Simulation summary

Calculations on Ba₂Au₂Zn₃ (C2/m) with r²SCAN yield an avg. Bader charge (Ba) of 1.15 e, an avg. Bader charge (Au) of -1.11 e and an avg. Bader charge (Zn) of -0.03 e.

Calculations on Zr₂SnC MAX phase (P6₃/mmc) with r²SCAN yield an avg. Bader charge (Zr) of 1.61 e, an avg. Bader charge (Sn) of -1.00 e and an avg. Bader charge (C) of -2.21 e.

With r²SCAN, we obtain for SmNi₂B₂ (C2/c) an avg. Bader charge (Sm) of 1.60 e, an avg. Bader charge (Ni) of -0.27 e and an avg. Bader charge (B) of -0.53 e.

Calculations on EuSb₂F₁₂ (C2) with r²SCAN+rVV10 yield an avg. Bader charge (Eu) of 1.83 e, an avg. Bader charge (Sb) of 3.36 e and an avg. Bader charge (F) of -0.71 e.

Calculations on TlZnInBr₄ (P2₁/m) with r²SCAN+rVV10 yield an avg. Bader charge (Tl) of 0.71 e, an avg. Bader charge (Zn) of 0.99 e, an avg. Bader charge (In) of 0.77 e and an avg. Bader charge (Br) of -0.62 e.

With r²SCAN, we obtain for LiNbO3-type ZnSnO3 (R3c) an avg. Bader charge (Zn) of 1.35 e, an avg. Bader charge (Sn) of 2.59 e and an avg. Bader charge (O) of -1.31 e.

With r²SCAN+U, we obtain for SnGeVO₆ (P4₂nm) an avg. Bader charge (Sn) of 2.62 e, an avg. Bader charge (Ge) of 2.57 e, an avg. Bader charge (V) of 2.26 e and an avg. Bader charge (O) of -1.24 e.

Calculations on SrCaMnWO₆ (F-43m) with r²SCAN+U yield an avg. Bader charge (Sr) of 1.66 e, an avg. Bader charge (Ca) of 1.68 e, an avg. Bader charge (Mn) of 1.58 e, an avg. Bader charge (W) of 3.19 e and an avg. Bader charge (O) of -1.35 e.

Calculations on La₂MgGa₃Al₄ (P-4m2) with r²SCAN yield an avg. Bader charge (La) of 1.33 e, an avg. Bader charge (Mg) of 1.46 e, an avg. Bader charge (Ga) of -1.80 e and an avg. Bader charge (Al) of 0.32 e.

With r²SCAN, we obtain for ScGeSi (Cmcm) an avg. Bader charge (Sc) of 1.50 e, an avg. Bader charge (Ge) of -0.55 e and an avg. Bader charge (Si) of -0.95 e.

With r²SCAN, we obtain for PtGeSe (Pca2₁) an avg. Bader charge (Pt) of -0.44 e, an avg. Bader charge (Ge) of 0.78 e and an avg. Bader charge (Se) of -0.35 e.

Calculations on TaNbSi₂As₂ (P4mm) with r²SCAN yield an avg. Bader charge (Ta) of 1.26 e, an avg. Bader charge (Nb) of 1.16 e, an avg. Bader charge (Si) of -0.41 e and an avg. Bader charge (As) of -0.80 e.

Calculations on In6SnBi (P4/mmm) with r²SCAN yield an avg. Bader charge (In) of 0.08 e, an avg. Bader charge (Sn) of -0.18 e and an avg. Bader charge (Bi) of -0.28 e.

Calculations on Ba₂NdMoO₆ (P-1) with r²SCAN+U yield an avg. Bader charge (Ba) of 1.58 e, an avg. Bader charge (Nd) of 2.15 e, an avg. Bader charge (Mo) of 2.67 e and an avg. Bader charge (O) of -1.33 e.

With r²SCAN, we obtain for Ba₃In₂O₆ (I4/mmm) an avg. Bader charge (Ba) of 1.55 e, an avg. Bader charge (In) of 1.82 e and an avg. Bader charge (O) of -1.38 e.

Calculations on Ge₄TeSe₃ (Pmn2₁) with r²SCAN+rVV10 yield an avg. Bader charge (Ge) of 0.62 e, an avg. Bader charge (Te) of -0.41 e and an avg. Bader charge (Se) of -0.69 e.

Calculations on CsKNaH3 (P21/m) with r²SCAN yield an avg. Bader charge (Cs) of 0.74 e, an avg. Bader charge (K) of 0.79 e, an avg. Bader charge (Na) of 0.83 e and an avg. Bader charge (H) of -0.78 e.

With r²SCAN, we obtain for TiPd₆Cu₅ (Cmmm) an avg. Bader charge (Ti) of 1.60 e, an avg. Bader charge (Pd) of -0.42 e and an avg. Bader charge (Cu) of 0.18 e.

With r²SCAN, we obtain for ZrPd₃Zn₂ (P-3m1) an avg. Bader charge (Zr) of 1.76 e, an avg. Bader charge (Pd) of -0.80 e and an avg. Bader charge (Zn) of 0.31 e.

With r²SCAN, we obtain for NaBS₄O₁₄ (P2₁/c) an avg. Bader charge (Na) of 0.93 e, an avg. Bader charge (B) of 2.45 e, an avg. Bader charge (S) of 3.97 e and an avg. Bader charge (O) of -1.38 e.

With r²SCAN, we obtain for Au₈Zn₅Ga (I-4) an avg. Bader charge (Au) of -0.48 e, an avg. Bader charge (Zn) of 0.63 e and an avg. Bader charge (Ga) of 0.69 e.

With r²SCAN, we obtain for TaPd₆Sn (P4/mmm) an avg. Bader charge (Ta) of 1.63 e, an avg. Bader charge (Pd) of -0.39 e and an avg. Bader charge (Sn) of 0.73 e.

Calculations on Co₅CuAl₆ (Cmmm) with r²SCAN yield an avg. Bader charge (Co) of -2.03 e, an avg. Bader charge (Cu) of -1.43 e and an avg. Bader charge (Al) of 1.93 e.

Calculations on Zr₂Co₁₂Si₇ (P-6) with r²SCAN yield an avg. Bader charge (Zr) of 1.75 e, an avg. Bader charge (Co) of -0.44 e and an avg. Bader charge (Si) of 0.25 e.

Calculations on LaCu₄AsP₂ (P4/nmm) with r²SCAN yield an avg. Bader charge (La) of 1.56 e, an avg. Bader charge (Cu) of 0.19 e, an avg. Bader charge (As) of -0.71 e and an avg. Bader charge (P) of -0.80 e.

With r²SCAN+U+rVV10, we obtain for CsCaMnCl₆ (C2) an avg. Bader charge (Cs) of 0.90 e, an avg. Bader charge (Ca) of 1.59 e, an avg. Bader charge (Mn) of 1.62 e and an avg. Bader charge (Cl) of -0.69 e.

Calculations on YZr₂Cu₄Ge₄ (Immm) with r²SCAN yield an avg. Bader charge (Y) of 1.62 e, an avg. Bader charge (Zr) of 1.53 e, an avg. Bader charge (Cu) of -0.24 e and an avg. Bader charge (Ge) of -0.93 e.

Calculations on Sc₃Ir (Immm) with r²SCAN yield an avg. Bader charge (Sc) of 1.00 e and an avg. Bader charge (Ir) of -3.00 e.

Calculations on WAlSi (P3212) with r²SCAN yield an avg. Bader charge (W) of -1.04 e, an avg. Bader charge (Al) of 1.90 e and an avg. Bader charge (Si) of -0.86 e.

Calculations on C₂₃H₁₅BrO (P2₁) with r²SCAN+rVV10 yield an avg. Bader charge (C) of 0.02 e, an avg. Bader charge (H) of 0.06 e, an avg. Bader charge (O) of -1.16 e and an avg. Bader charge (Br) of -0.11 e.

With r²SCAN, we obtain for Cs₃CdH₅ (I4/mcm) an avg. Bader charge (Cs) of 0.79 e, an avg. Bader charge (Cd) of 0.51 e and an avg. Bader charge (H) of -0.57 e.

With r²SCAN+U, we obtain for Ag₅V₁₂O₃₂ (Cm) an avg. Bader charge (Ag) of 0.85 e, an avg. Bader charge (V) of 2.31 e and an avg. Bader charge (O) of -1.00 e.